According to r2SCAN meta-GGA, CuBe (Pm-3m, #221) ((112)[-1-11] shear loading, all other σ<sub>ij</sub> = 0) (remark: the structure may change to another form before the highest stress) has a shortest interatomic distance d(Cu–Cu) at the highest stress for pairs that were neighbours before straining of 2.46 Å, a d<sub>max</sub>(Cu–Cu) at peak stress over the neighbour pairs of the undeformed lattice of 3.20 Å, a shortest interatomic distance d(Be–Be) at the highest stress for pairs that were neighbours before straining of 2.46 Å, a d<sub>max</sub>(Be–Be) at peak stress over the neighbour pairs of the undeformed lattice of 3.20 Å, a smallest copper–beryllium separation at maximum stress between atoms that were neighbours at zero strain of 2.33 Å and a maximum Cu–Be bond length at peak stress (bonds as defined in the unstrained crystal) of 2.40 Å.